Simulation summary

CaSnSeS in I-4m2 / HSE06 / E_f -1.3 eV atom⁻¹
PtSrGe(001) slab in No. 198, 13.2 Å thick film / PBEsol / electronic density of states near the Fermi level (within about 0.2 eV) 0.490 states/eV per atom